## LaCo2Ga5 (Immm)
DFT (PBEsol) results
K0: 101 GPa

## MnFeCo₂ (I4̄m2, #119)
MEAM (force field) results
K0: 193 GPa

## HfZrS₂Te₂ (C2/m, #12)
rVV10 results
K0: 30 GPa

## Li₂TlAsSeS₃ (Cm, #8)
SevenNet-0 (machine-learned potential) results
remark: doubtful: it relaxed to a cell whose proportions differ from the given one's by over 8%
K0: 22 GPa

## MnCo₂Sn (P4/mmm, #123)
DFT (PBEsol) results
K0: 190 GPa

## Ag₂Cu₂Cd₂SnGeSe₈ (C2, #5)
MACE-MPA-0 (machine-learned potential) results
K0: 46 GPa

## Al2GeO5 (Cmcm)
MACE-MPA-0+D3(BJ) (machine-learned potential) results
K0: 194 GPa

## Rh₃Ga (Pm3̄m, #221)
PET-OMat-S (machine-learned potential) results
K0: 208 GPa